Simulation summary

Calculations on a neutral zirconium monovacancy in orthorhombic ScAgZrS4 [Imma, #74] (28-site supercell, all Δμ = 0 relative to the elemental phases) with HSE (remark: doubtful: it includes the strain energy of another functional's geometry) yield a defect formation enthalpy ΔH_f of 10.8 eV.